Computed values

DFT-HSE06 run on Ge vacancy near the SiO2/Si0.5Ge0.5(001) interface (Si0.5Ge0.5 strained to Si), distance into Si0.5Ge0.5 from interface 1: 2.1 Å, first coordination shell of 2 Ge and 2 Si (remark: one site in one model; the defect moves or rebonds away from this site; the carrier is trapped on other atoms nearby; its rebonding leaves an atom further out short of a bond) finished: net spin moment (charge state -1) = 1 μB, shortest distance across the vacancy, Si-Si (charge state -1) = 2.40 Å, largest Hirshfeld spin of one atom, on Ge (charge state -1) = 0.44 μB
DFT-HSE06 run on an O vacancy with added 2 H near the interface of SiO2 on 4H-SiC(11-20), 0.6 Å into the amorphous SiO2 from interface 1 (remark: one site in one model) finished: net spin moment (charge state -2) = 0.00 μB